compound, symmetry, case, method, result
Sn4S3Se5, Cm, -4.5% biaxial strain in the (010) plane, PET-OMAD-S+D3(BJ) (machine-learned potential), strain energy 25.56 meV/atom; half-trace of the in-plane stress tensor (compression negative) -4.206 GPa
ordered Hf0.25Ti0.75O2, "C222, no. 21", +3% biaxial strain in the (010) plane, MACE-MPA-0+D3(BJ) (machine-learned potential), strain energy 18.40 meV/atom; half-trace of the in-plane stress tensor (compression negative) 8.019 GPa
ordered Ba0.5Sr0.5TiO3, "Fm-3m, no. 225", +0.75% biaxial strain in the (001) plane, rigid-ion Morse (force field), strain energy 0.981 meV/atom; half-trace of the in-plane stress tensor (compression negative) 1.663 GPa
Cl8 Sc1 Ta1, "P2, no. 3", +6.75% shear strain between [010] and [100], LDA, strain energy 4.549 meV/atom; tangential stress 0.954 GPa
antimony sulfide iodide, "Pnma, no. 62", +2% biaxial strain in the (001) plane, MACE-MPA-0+D3(BJ) (machine-learned potential), strain energy 3.158 meV/atom; half-trace of the in-plane stress tensor (compression negative) 0.828 GPa
NbSSe, P-6m2, +1.5% uniaxial strain along [0001], PBE+D3(BJ), strain energy 0.637 meV/atom; uniaxial stress (tension positive) 0.883 GPa
Ba2SrTi3O9, Amm2, +2.4% biaxial strain in the (001) plane, MACE-MPA-0+D3(BJ) (machine-learned potential), strain energy 14.76 meV/atom; half-trace of the in-plane stress tensor (compression negative) 7.348 GPa
WMoS2Se2, P-6m2, +0.5% biaxial strain in the (0001) plane, PBE+D3(BJ), strain energy 0.731 meV/atom; half-trace of the in-plane stress tensor (compression negative) 1.262 GPa